Simulation summary

PBEsol gives the (110) surface of aluminum (d_slab = 14.2 Å) an electronic density of states near the Fermi level (within about 0.2 eV) of 0.431 states/eV per atom. PBE predicts that the (100) surface of tetragonal LaGeSn [No. 119] (d_slab = 6.5 Å) has an electronic density of states near the Fermi level (within about 0.2 eV) of 0.615 states/eV per atom. In the lab, bulk Ni3Ga (Cu3Au type, Pm-3m) shows a band gap of 0 eV (a metal, no gap). PBEsol gives the (111) surface of γ′-Ni3Ga (d_slab = 4.1 Å) a theoretical energy gap of 0.00 eV. As measured, Fe (phase not stated) has a mean surface energy of 2.1 J/m² (generally measured just below melting point). LDA (VWN) gives the (11-20) surface of ε-iron (d_slab = 7.3 Å) (remark: doubtful: it includes the strain energy of another functional's geometry) a surface formation energy of 4.47 J m⁻². Experiment gives AlCu (C2/m) a density of 5.31 g/cm³ (η). LDA predicts that eta2-AlCu [No. 12] has a unit-cell edge length a of 11.82 Å, a unit-cell edge length b of 4.017 Å, a c of 6.767 Å, a density ρ of 5.703 g/cm3, a mean nearest-neighbour distance of 2.418 Å and a β angle of the conventional unit cell of 124.9 °. PBE predicts that a neutral O vacancy (3-fold site) in Ag2O3 [Fdd2] (30-atom cell) has an average outward relaxation of the first-neighbor shell around the defect of 0.084 Å and a maximum change in position of a host atom of 0.764 Å. PBE predicts that a neutral vacant nitrogen site in cubic Hf4C3N [No. 221] (32-site supercell, all Δμ = 0 relative to the elemental phases) has an E_form of 3.78 eV. BLYP+D3(BJ) predicts that the (100) surface of GaAl2P3 [Imm2] (7.7 Å film) has an ionization potential (IP) of 5.27 eV. Experiment gives bulk Ga2O3 (β, C2/m) an optical gap of 4.7 eV (single crystal, (100) face, UV transmission). PBE+D3(BJ) predicts that the (100) surface of β-Ga2O3 [C2/m] (6.0 Å film) has a theoretical energy gap of 2.24 eV. LDA gives the (100) surface of α-potassium bifluoride [No. 140] (d_slab = 14.0 Å) a theoretical energy gap of 6.83 eV. SevenNet-l3i5 (machine-learned potential) predicts that a neutral vacant oxygen site (site 4 of 6) in trigonal MgZn2O3 [No. 156] (36-site supercell, all Δμ = 0 relative to the elemental phases) has an E_form of 4.01 eV. r²SCAN+D3(BJ) predicts that tellurium-site bismuth in trigonal PtSTe [No. 164] (1 in every 8 substituted) has an electronic density of states near the Fermi level (within about 0.4 eV) of 0.402 states/eV per atom.